DFT results

* Lu2S [P4/nmm, No. 129]: SG4 N(E) within ~0.2 eV of EF 0.625 states/eV per atom
* PtMo [Pmma, No. 51], (010) biaxial strain, ε = -2.4%: HSE06 N(E) within ~0.2 eV of EF 0.445 states/eV per atom, Fermi velocity averaged over the Fermi surface 5.133 10⁵ m/s, strain energy 39.17 meV atom⁻¹, mean in-plane stress (negative in compression) -17.51 GPa
* Cd4MgSe2Te3 [R3m, No. 160], external pressure of 4 GPa: HSE06 dilatation ΔV/V -7.606 %
* Hg2Cd2MgSe5 [I-4m2, No. 119], -2.4% uniaxial strain parallel to [110]: HSE06 calculated electronic band gap 0.88 eV
* BaYTe2F [P4/mmm]: r²SCAN mass per unit volume 5.214 g/cm³, average nearest-neighbour interatomic distance 2.829 Å, unit cell dimension a 6.025 Å, c-axis length 4.391 Å, average of the 2 shortest interatomic distances from the Te site 3.012 Å
* Sn2SSeTe2 [P3m1, No. 156]: r2SCAN-L calculated electronic band gap 0.00 eV
* MgRb2CsI5 [Immm, No. 71]: r2SCAN+D3(BJ)-ATM (remark: without LO-TO splitting) top zone-centre optical mode 216 cm-1
* Sr2SiF8 [C2/m, No. 12]: SCAN+rVV10 formation enthalpy -3.93 eV per atom
* MgSn2S2Se [Immm]: LDA formation enthalpy -0.77 eV per atom
* Pd4Mg3Al [I4/mmm]: HSE06 average volume per atom 15.4 Å³ per atom
* SrMgNF [R3m, No. 160]: LDA calculated electronic band gap 1.27 eV
* InGaY2N4 [R3m], +3.6% uniaxial strain along [11-20]: r²SCAN c-axis length 34.66 Å, mass per unit volume 5.426 g/cm³, average nearest-neighbour interatomic distance 2.112 Å, min. Ga–1NN distance 1.924 Å, d_max from Ga to its first coordination shell 2.177 Å, ⟨ε⊥⟩ -1.255 %
* SnZrHfN [P-6m2, No. 187]: PBEsol bulk modulus B 155 GPa
* AlCrBi2O6 [R3, No. 146]: r2SCAN+rVV10 magnetic moment 0.30 Bohr magnetons per atom
* In2CO [I-42d]: vdW-DF3-opt1 calculated electronic band gap 0.00 eV
* BiCa2Sb2 [Immm, No. 71]: MACE-MPA-0 (machine-learned potential) average volume per atom 31.2 Å³ per atom